{"formula": "cadmium metasilicate", "sg": "R-3, no. 148", "case": "under an applied pressure of 2 GPa", "xc": "MACE-MPA-0 (machine-learned potential)", "ΔH relative to Pmn21 [meV/atom]": -110.9}